Simulation summary

With r2SCAN+rVV10, we obtain for a surface O atom (bonded to Si, and to W of the adsorbate; 0.1 Å above the adsorbate-free surface's top heavy atom) beside the adsorbed product of the step O-H* + WF6 → O-WF5* + HF on 4H-SiC(0001) with a monolayer of OH (one on each top Si site) (adsorbed at a surface density of 1.02 × 10¹⁴ per cm²) (remark: an idealized termination; the product may have lower forms) an O–Si bond length of 1.72 Å and a d(O–W_ads) of 1.85 Å.
Calculations on the phosphorus–oxygen complex (P(Ge)–O(i)) in zinc-blende SiGe (ordered alloy, charge state +1, Cs symmetry) with HSE06 at r2SCAN's lattice yield a defect bond length d_O-Si from a single-k-point calculation in the 64-site supercell of 1.595 Å and a mean bond length d_P–Si from the defect P to its 4 nearest Si atoms (64-atom host supercell, 1×1×1 k-mesh) of 2.336 Å.
With r2SCAN+rVV10, we obtain for a surface O atom (bonded to Si, and to Ru of the adsorbate; 0.3 Å below the adsorbate-free surface's top heavy atom) beside the adsorbed product of the step O-Ru(C5H5)* + H2O + H2O → O-Ru(OH)* + CpH + H2O (earlier: RuCp2 binds at O-H and loses Cp as CpH) on low-cristobalite SiO2 (101) facet terminated by single silanols at 4.9/nm² (adsorbed at a surface density of 0.61 × 10¹⁴ per cm²) (remark: the product may have lower forms) an O–Si bond length of 1.59 Å and a d(O–Ru_ads) of 1.94 Å.